Simulation summary

We ran GGA-PBE on Al substituting for Ge (next to 5 Ge, 3 Nb and 2 Ta) in Ta2NbGe6 in C222 (1 in 24) and found that its cell parameter a is 4.992 angstrom, its b is 8.659 angstrom, its length of lattice vector c is 6.822 angstrom, its doped-site bond distance d_avg, averaged over the 10 nearest neighbours is 2.802 angstrom and its ΔV_atom/V_atom is -0.083 %. We ran GGA-PBEsol on the (11-20) face of In4AlN2Sb3 in R3m (thickness t = 6.2 Å) (remark: doubtful: the gap is so narrow that the bands may be crossed or inverted) and found that its calculated VBM–CBM gap is 0.02 eV. When neutral v_Cu in CuAl5 in P-3m1 (48-atom host supercell) is calculated with GGA-PBEsol, the density of electronic states g(E) within roughly 0.4 eV on either side of the Fermi level is 0.374 states/eV per atom. We ran r2SCAN meta-GGA on Cs2CoNiCl6 in P-3m1 and found that its magnetic moment per atom is 0.50 μ_B/atom. We ran r2SCAN meta-GGA on SnSi4GeC6 in Cm and found that its orientationally averaged effective hole mass (harmonic average) is 0.480 m0 and its enthalpy of mixing ΔH_mix from the Cm end members SnSi5C6 and SnGe5C6 is 9.337 meV atom⁻¹. When a sheet of SnGeS2Se2 in Pm (1 layer) is calculated with HSE06@PBE, the calculated VBM–CBM gap is 1.00 eV. We ran GGA-PBEsol on Mn_Ni in D03 Fe3Ni (substituted fraction x = 1/8) and found that its energy of substitution is 0.30 eV. When the (110) face of gamma-Fe (thickness t = 9.9 Å) is calculated with GGA-PBE, the work function φ is 3.89 eV. Experimentally, Fe (γ, Fm-3m) has a work function of 4.31 eV (thermionic). When SrCaMo2O8 in I-4 is calculated with GGA-PBEsol, the electron effective mass is 2.46 m0. We ran vdW-DF-cx on 1T-SnSe2 in P-3m1 (remark: doubtful: it includes the strain energy of another functional's geometry) and found that its E_form is -0.36 eV/atom. In experiments on it, the formation enthalpy is -124.7 kJ/mol, or -0.4308 eV/atom (298 K). When a neutral Cu interstitial in beta-GaSe in P63/mmc (32-atom cell) is calculated with PBE+D3(BJ) (remark: doubtful: the moment doesn't fit the electron count, so bands are partly filled on this k-mesh), the M_tot per cell is 0.509 Bohr magnetons and the highest spin moment of any atom is 0.019 Bohr magnetons. When LiAg2Cu2Cl5 in Cm is calculated with GGA-PBEsol, the E_form is -0.68 eV/atom. When Zn_Al (site 1 of 3) in MoAl5 in P6322 (substituted fraction x = 1/30) is calculated with GGA-PBEsol, the density of electronic states g(E) within roughly 0.4 eV on either side of the Fermi level is 0.211 states/eV per atom. We ran RPBE+D3 on the (11-20) face of Cu2InAlO4 in R-3m (thickness t = 7.7 Å) and found that its CBM depth below vacuum is 3.91 eV. When BaCu2As2 in I4/mmm is calculated with GGA-PBE, the density of electronic states g(E) within roughly 0.2 eV on either side of the Fermi level is 0.440 states/eV per atom. We ran EAM (force field) on CoNiCu in C2/m and found that its K0 is 155 GPa. When the (110) face of halite (NaCl) (thickness t = 8.0 Å) is calculated with GGA-PBE, the ionization potential (IP) is 6.35 eV. As measured, NaCl (Fm-3m) has an ionisation energy of 8.54 eV (photoelectric threshold). We ran GGA-PBEsol on the (110) face of V2MnCo in P4/mmm (thickness t = 4.0 Å) and found that its surface energy is 2.69 J m⁻². We ran optB86b-vdW on tetragonal TlS in I4/mcm and found that its calculated VBM–CBM gap is 0.27 eV. When it is measured, the band gap is 0.9 eV. We ran r2SCAN meta-GGA on TaWO4 in Cmmm and found that its density of electronic states g(E) within roughly 0.4 eV on either side of the Fermi level is 0.408 states/eV per atom. When neutral v_N (site 2 of 8) in Si3Ge3N8 in Pm (28-atom host supercell) is calculated with r2SCAN meta-GGA, the M_tot per cell is 1 Bohr magnetons and the highest spin moment of any atom is 0.218 Bohr magnetons. When As substituting for S in Li5CuO2S in P4/mmm (1 in 4) is calculated with GGA-PBE, the cell parameter a is 3.843 angstrom, the length of lattice vector c is 7.842 angstrom, the doped-site bond distance d_avg, averaged over the 12 nearest neighbours is 2.672 angstrom and the ΔV_atom/V_atom is 1.585 %. We ran GGA-PBE on the (010) surface of WMoGe2Si2 in Cmmm (16.2 Å film) and found that its surface energy is 1.65 J m⁻². When Co4Pt3Cu5 in Pmm2 is calculated with r2SCAN meta-GGA, the density of electronic states g(E) within roughly 0.4 eV on either side of the Fermi level is 0.689 states/eV per atom, the spin polarization near the Fermi level is -48.76 % and the highest spin moment of any atom is 2.121 Bohr magnetons. We ran GGA-PBE on HfSiO4 in I-4m2 and found that its cell parameter a is 3.747 angstrom, its length of lattice vector c is 9.831 angstrom, its volumetric mass density is 6.509 g/cc, its average distance from each atom to its closest neighbor is 1.843 angstrom and its shortest interatomic distance is 1.755 angstrom. Measurements on HfSiO4 (phase not stated) find a density of 6.97 g/cm³. When Sb2STe2 in C2/m is calculated with GGA-PBE, the shortest interatomic distance is 2.650 angstrom. We ran GGA-PBEsol on a neutral Pt vacancy (next to 3 Ge, 1 Si and 4 Ti) in Ti2Pt2GeSi in R3m (24-atom cell, from the pure elements) and found that its formation energy is 3.20 eV. We ran optB88-vdW on Pb_Sn (next to 3 Ge and 1 Si) in Si2GeSn in Pm (+1.5% biaxial strain in the (010) plane ({11-20} of the parent hexagonal lattice), 25% Pb doping) and found that its calculated highest occupied to lowest unoccupied eigenvalue gap is 0.000 eV. When a (10-10) film of FeSe (about 10 Å thick, with S for the outermost Se) is calculated with GGA-PBE, the work function φ is 5.13 eV. We ran GGA-PBEsol on the (100) face of Fe6AlAsN2 in I-42m (thickness t = 7.8 Å) (remark: doubtful: it includes the strain energy of another functional's geometry) and found that its surface energy is 2.23 J m⁻². When LaYAl2O6 in R32 is calculated with DFT-LDA, the E_form is -3.66 eV/atom. When a neutral Cd-on-Zn antisite in CdZnS2 in P3m1 (36-atom cell) is calculated with PBE0@PBE, the calculated max. energy gap near EF is 3.292 eV and the calculated highest occupied to lowest unoccupied eigenvalue gap is 3.292 eV.